{"compound": "CdAlSbSe", "space_group": "R3m, no. 160", "method": "G₀W₀@r2SCAN", "theoretical minimum direct gap minus fundamental gap from G0W0, excluding exciton binding [eV]": 0.00}
{"compound": "Ag2MnSnS4", "space_group": "I-4, no. 82", "method": "HSE06, on the structure from r2SCAN", "high-frequency relative permittivity": 5.82}
{"compound": "Hf3SnC", "space_group": "Cmcm, no. 63", "method": "DFT (r2SCAN)", "mean atomic volume [A^3/atom]": 18.2}
{"compound": "CdZn3S4(331)", "space_group": "P-43m, no. 215", "method": "DFT (r2SCAN)", "remark": "may be polar", "γ_surf [J/m2]": 0.68}
{"compound": "YVO4", "space_group": "I41/amd", "system": "temperature: 900, bands: hse06, carriers: electrons, doping: 19", "method": "phonons at Γ and the response to a field (r2SCAN)", "zero-frequency dielectric constant ε(0) given to AMSET": 11.2, "ħω_po [meV]": 62}
{"compound": "zinc pyroarsenate", "space_group": "C2/c, no. 15", "method": "r2SCAN+rVV10", "maximum M2 (longitudinal acoustic mode) [10⁻¹⁵ s³/kg]": 10.96, "highest value of the Brillouin figure n⁷p²/(ρv) [10⁻⁹ m² s/kg]": 78.0, "pressure dependence of the mean index of refraction d⟨n⟩/dP [10⁻³ per GPa]": 8.06, "largest stress-optical coefficient [per TPa]": 9.60}
{"compound": "grattarolaite (Fe3O3(PO4))", "space_group": "R3m, no. 160", "system": "temperature: 300", "method": "DFT (PBEsol)", "remark": "without scattering by spins", "phonon thermal conductivity κph in the best heat-conducting direction at room temperature (Boltzmann transport, PBEsol functional) [W/(m·K)]": 3.27, "average κL at room temperature without isotope scattering (PBEsol, phonon BTE) [W/(m·K)]": 3.27, "a-axis lattice thermal conductivity at room temperature (BTE, PBEsol) [W/(m·K)]": 3.27, "κL along b at room temperature (BTE, PBEsol) [W/(m·K)]": 3.27, "lattice thermal conductivity κl parallel to c at room temperature from Boltzmann transport calculations with the PBEsol functional [W/(m·K)]": 3.26}
{"compound": "Sc2Fe3Si(11-22)", "space_group": "P63/mmc, no. 194", "method": "DFT (r2SCAN)", "γ_surf [J/m2]": 2.03}
{"compound": "ZnSc6S4", "space_group": "C2/m, no. 12", "system": "spin-orbit: if heavy", "method": "linear response in r2SCAN", "electron-phonon interaction constant λ": 0.29}
{"compound": "ZnAlSbTe", "space_group": "P3m1, no. 156", "method": "hybrid DFT (HSE06)", "mean atomic volume [A^3/atom]": 29.2}
{"compound": "Cu3PSe2S2", "space_group": "Pmn21, no. 31", "method": "DFT (r2SCAN)", "BTE-calculated LTC along the a axis at room temperature using r2SCAN [W/(m·K)]": 2.63, "lattice contribution to the thermal conductivity along b at room temperature (Boltzmann transport, r2SCAN meta-GGA) [W/(m·K)]": 2.20, "c-axis lattice thermal conductivity at room temperature from the Boltzmann transport equation with r2SCAN [W/(m·K)]": 3.01, "Λ50 at room temperature (phonon BTE, r2SCAN) [nm]": 104.1, "direction-averaged phonon thermal conductivity of the isotopically pure crystal at room temperature from the Boltzmann transport equation with r2SCAN [W/(m·K)]": 2.63, "fractional four-phonon contribution to the inverse lifetime of heat-carrying phonons at room temperature from Boltzmann transport theory at the r2SCAN level [%]": 10.8}
{"compound": "SrSm2Al2O7", "space_group": "I4/mmm", "method": "DFT (r2SCAN)", "high-frequency relative permittivity": 3.93, "frequency of the lowest Γ-point optical mode [cm-1]": 89, "highest optical phonon frequency for q → 0 including the nonanalytic term [cm-1]": 776, "mean infrared-active phonon frequency [cm-1]": 201}
{"compound": "Cd3PI3", "space_group": "Pm, no. 6", "method": "r2SCANh, of the electrons alone, at long wavelengths", "optical anisotropy Δn": 0.061, "refractive index (RI)": 2.207}
{"compound": "Mo2AlC MAX phase", "method": "r2SCAN with the coupling to phonons", "r2SCAN electronic specific heat coefficient γ, including any spin-orbit correction [mJ/(mol K²)]": 5.55}
{"compound": "ScGaO3", "space_group": "C2/m, no. 12", "method": "PBE0", "total magnetic moment per atom [Bohr magnetons per atom]": 0.00}
{"compound": "MgBeSn2As4", "space_group": "I-4, no. 82", "method": "hybrid DFT (HSE06)", "theoretical smallest valence-to-conduction band separation at the same k-point [eV]": 1.27}